Computed values

[AM05] Sc2InGaN4 (Pm) (remark: doubtful: it includes the strain energy of another functional's geometry): energy of formation = -0.91 eV/atom
[rVV10] PbZnSe2 (R3m): energy of formation = -0.51 eV/atom
[SevenNet-0 (machine-learned potential)] Cu2POF5 (Imm2): energy of formation = -1.67 eV/atom
[PBEsol+D3(BJ)] ordered In0.25Ga0.75Sb (Pm) (remark: doubtful: it includes the strain energy of another functional's geometry): energy of formation = -0.03 eV/atom
[rev-vdW-DF2] LiNb3O8 (C2/c) (remark: doubtful: it includes the strain energy of another functional's geometry): energy of formation = -2.69 eV/atom
[DFT (r2SCAN)] Sn2ZnBeAs4 (I-42m): energy of formation = -0.26 eV/atom
[r2SCAN+SOC] InCu2Ba2 (Immm): energy of formation = -0.16 eV/atom
[PET-OMat-S (machine-learned potential)] Al2ScB2N5 (Imm2): energy of formation = -1.04 eV/atom
[r2SCAN+D3(BJ)] Ag4SrP2 (R-3m): energy of formation = -0.34 eV/atom
[PET-OMat-S (machine-learned potential)] RhCuNb2 (C2/m): energy of formation = -0.17 eV/atom
[TPSS] ordered PdIn0.5Ga0.5 (P4/mmm): energy of formation = -0.58 eV/atom
[DFT (r2SCAN)] MgCoSb (F-43m): energy of formation = -0.11 eV/atom
[DFT (r2SCAN)] Al3Mo2Mn (Cmmm) (remark: not the ground state): energy of formation = -0.15 eV/atom
[r2SCAN+SOC] PbSi3CGe3 (R3m): energy of formation = 0.29 eV/atom
[hybrid DFT (HSE06)] Ag5Ir2 (C2/m): energy of formation = 0.39 eV/atom
[r2SCAN+D3(BJ)] Mg3GeO (Pm-3m): energy of formation = -1.26 eV/atom
[PET-MAD-S 1.6 (machine-learned potential)] Mo4ZrSc (F-43m): energy of formation = -0.11 eV/atom
[MS-PBEl] Ti3Sb (Cmcm) (remark: doubtful: it includes the strain energy of another functional's geometry): energy of formation = -0.41 eV/atom
[DFT (r2SCAN)] AlB2 (P6/mmm): energy of formation = -0.05 eV/atom; vs measured: formation enthalpy = -67 kJ/mol, or -0.231 eV/atom (hexagonal)
[SCAN+rVV10] AgCuLa2Mg2P4 (Cm) (remark: doubtful: it includes the strain energy of another functional's geometry): energy of formation = -1.04 eV/atom
[DFT-LDA] Y2NiP (Amm2): energy of formation = -1.05 eV/atom
[MACE-MPA-0 (machine-learned potential)] Sc6Mg2N (Fm-3m): energy of formation = -0.44 eV/atom
[DFT (PBEsol)] Hf3MgC4 (Pm-3m): energy of formation = -0.38 eV/atom
[hybrid DFT (HSE06)] AuCaSb (P6_3mc) (remark: doubtful: it includes the strain energy of another functional's geometry): energy of formation = -0.88 eV/atom
[DFT (PBEsol)] PbKCsF6 (P3m1): energy of formation = -2.41 eV/atom
[DFT (r2SCAN)] Zn6MgO7 (R3m): energy of formation = -1.80 eV/atom
[PET-OMat-S (machine-learned potential)] NiWP2 (P63/mmc): energy of formation = -0.45 eV/atom
[PET-OMAD-S (machine-learned potential)] B2Al2PSb2As (C2): energy of formation = 0.09 eV/atom
[RPA@r2SCAN] InCs2Cl5 (I4mm): energy of formation = -1.86 eV/atom
[SevenNet-l3i5 (machine-learned potential)] NbAlSr2O6 (I4/m) (remark: doubtful): energy of formation = -2.95 eV/atom
[PET-MAD-S 1.6 (machine-learned potential)] ordered Ba1.5Sr1.5Zn (Immm): energy of formation = -0.08 eV/atom
[rMS-RPBEl] Y2AuZn (P4/mmm): energy of formation = -0.67 eV/atom